crystal  symmetry  case  functional  remark  mean density of states in a window of roughly ±0.4 eV centred on E_F [states/eV per atom]
N7 V3 Zr4  R3m  Sc_Zr (site 2 of 4), 8.33% Sc substitution  r²SCAN  doubtful: the cells may differ in a second way, such as a distortion that only some of them made, so their differences needn't come from the stated change  0.520